DFT results

1. CoNi3Si4 (space group Pm), manganese replacing cobalt (Mn_Co), under +2% of biaxial strain in the (100) plane (on the ordered crystal's own axes), 1 in 4: PBEsol lattice constant a 5.058 Å, lattice constant b 3.304 Å, lattice constant c 5.738 Å, mean distance from the doped site to its 10 nearest neighbours 2.478 Å, change in volume per atom 0.233 %
2. Y2Se3 (space group R-3m): PBE+D3(BJ) lattice constant a 4.087 Å, lattice constant c 28.37 Å, density 5.034 g/cm³, mean distance to the nearest neighbour 2.787 Å, mean spacing of the layers 9.455 Å; vs lab value: Y2Se3 (Fddd): density = 5.13 g/cm³
3. FeCoB2 (space group I-4m2), Cu substituting for Co, 25% Cu: PBEsol lattice constant a 2.918 Å, lattice constant c 14.58 Å, mean distance from the doped site to its 7 nearest neighbours 2.183 Å, change in volume per atom 0.772 %
4. ZrTi3N4 (space group Cmmm): r²SCAN lattice constant a 6.154 Å, lattice constant b 12.29 Å, lattice constant c 4.345 Å, density 5.882 g/cm³, mean distance to the nearest neighbour 2.139 Å, mean distance from Zr to its 6 nearest neighbours 2.192 Å
5. MoSeTe (space group P-6m2), phosphorus replacing selenium (P_Se), 1 in 8: rev-vdW-DF2 lattice constant a 3.418 Å, lattice constant c 13.29 Å, mean distance from the doped site to its 3 nearest neighbours 2.439 Å, change in volume per atom -1.679 %
6. VTiMo2N4 (space group P-3m1), oxygen replacing nitrogen (O_N) (next to 3 Mo and 3 V), 25% O: PBEsol lattice constant a 2.805 Å, lattice constant c 11.15 Å, mean distance from the doped site to its 6 nearest neighbours 2.192 Å, change in volume per atom 1.197 %
7. chalcopyrite MgSnAs2 (space group I-42d), aluminum replacing magnesium (Al_Mg), 1 in 8: r²SCAN lattice constant a 6.117 Å, lattice constant c 11.80 Å, mean distance from the doped site to its 4 nearest neighbours 2.489 Å, change in volume per atom -0.231 %
8. D023 ZrAl3 (space group I4/mmm), yttrium replacing zirconium (Y_Zr), 12.5% Y: r²SCAN lattice constant a 4.018 Å, lattice constant c 17.30 Å, mean distance from the doped site to its 12 nearest neighbours 2.953 Å, change in volume per atom 1.485 %
9. BaCuP (space group P6_3/mmc), germanium replacing phosphorus (Ge_P), 1 in 8: r²SCAN lattice constant a 4.195 Å, lattice constant c 9.314 Å, mean distance from the doped site to its 3 nearest neighbours 2.481 Å, change in volume per atom 1.447 %
10. Tl (space group P63/mmc), under -1% of biaxial strain in the (0001) plane: PBE lattice constant a 3.581 Å, lattice constant c 5.635 Å; vs lab value: unstrained Tl (hcp, P63/mmc): a = 3.46, c = 5.52 Å (298 K)
11. 6H-SiC, nitrogen replacing carbon (N_C) (site 2 of 3), 1 in 24: PBE lattice constant a 3.090 Å, lattice constant c 15.15 Å, mean distance from the doped site to its 4 nearest neighbours 1.927 Å, change in volume per atom -0.441 %
12. ZrTiN2 (space group R-3m): PBEsol lattice constant a 3.109 Å, lattice constant c 15.15 Å, density 6.563 g/cm³, mean distance to the nearest neighbour 2.171 Å, shortest distance between two atoms 2.146 Å
13. ZrSnS2Se2 (space group P2/m), phosphorus replacing selenium (P_Se), 25% P: PBE+D3(BJ) lattice constant a 5.644 Å, lattice constant b 3.703 Å, lattice constant c 6.651 Å, mean distance from the doped site to its 3 nearest neighbours 2.607 Å, change in volume per atom -3.392 %
14. MnSe (space group R-3m): PBE lattice constant a 3.822 Å, lattice constant c 9.320 Å
15. CoNiSi4 (space group P4/mmm), aluminum replacing silicon (Al_Si), under -1% of biaxial strain in the (001) plane, 1 in 16: PBEsol lattice constant a 3.733 Å, lattice constant c 5.435 Å, mean distance from the doped site to its 4 nearest neighbours 2.353 Å, change in volume per atom 0.673 %
16. Mg2ScTa (space group Pmm2), niobium replacing tantalum (Nb_Ta), 12.5% Nb: PBEsol lattice constant a 2.896 Å, lattice constant b 5.273 Å, lattice constant c 5.272 Å, mean distance from the doped site to its 12 nearest neighbours 3.053 Å, change in volume per atom 0.040 %
17. beta-Ti3Au (space group Pm-3n), zinc replacing gold (Zn_Au), 1 in 8: r²SCAN lattice constant a 5.082 Å, mean distance from the doped site to its 12 nearest neighbours 2.841 Å, change in volume per atom -0.282 %
18. TiWN2 (space group P-6m2): PBEsol lattice constant a 2.845 Å, lattice constant c 5.571 Å
19. La3YO6 (space group P3m1): PBEsol lattice constant a 3.846 Å, lattice constant c 11.95 Å
20. MgZr3, (111) thin film, about 10 Å thick: PBEsol lattice constant a 6.249 Å, mean distance to the nearest neighbour 2.999 Å, height between the outermost atoms 7.927 Å
21. Ga2TeSe (space group R3m), chlorine replacing selenium (Cl_Se), under -1% of biaxial strain in the (0001) plane (on the ordered crystal's own axes), 14.3% Cl: PBE+D3(BJ) lattice constant a 3.899 Å, lattice constant c 24.44 Å, mean distance from the doped site to its 3 nearest neighbours 2.602 Å, change in volume per atom -0.172 %
22. Bi2Sb2S3Te3, magnesium replacing bismuth (Mg_Bi) in a sheet, 1 in 4: PBEsol lattice constant a 3.963 Å, lattice constant b 7.160 Å, height between the outermost atoms 7.247 Å, mean distance from the doped site to its 6 nearest neighbours 2.821 Å, change in area per atom -2.826 %
23. 4Hc-TaSe2 (space group P6_3mc): PBE+D3(BJ) lattice constant a 3.426 Å, lattice constant c 24.87 Å, density 8.904 g/cm³, mean distance to the nearest neighbour 2.595 Å, mean spacing of the layers 6.218 Å; vs lab value: a = 3.436, c = 25.532 Å (4Hc); TaSe2 (α): density = 8.6 g/cm³
24. W3Mo (space group Cmmm), chromium replacing molybdenum (Cr_Mo), 11.1% Cr: PBE lattice constant a 3.173 Å, lattice constant b 4.480 Å, lattice constant c 8.979 Å, mean distance from the doped site to its 8 nearest neighbours 2.721 Å, change in volume per atom -0.631 %